DFT results

r2SCAN+D3(BJ) run on tetragonal CaC4Se4 (I41/amd) finished: formation energy = 0.16 eV/atom
WC run on tetragonal ordered Ca0.25Sr0.75S (P4/mmm) (remark: doubtful: it includes the strain energy of another functional's geometry) finished: formation energy = -2.33 eV/atom